formula & symmetry & measured & theory & lowest optical phonon at the zone centre (negative if imaginary) [cm⁻¹] & mean electronic relative permittivity & long-wavelength refractive index (mean over directions) & birefringence (extraordinary less ordinary index) \\
\hline
ordered Zr$_{0.5}$Ti$_{0.5}$O$_2$ & I$\bar{4}$m2 & Zr0.5Ti0.5O2 (Pbcn): refractive index 2.2 (film, at 500 nm) & PBEsol & -135.0 & 5.604 & 2.367 & -0.154 \\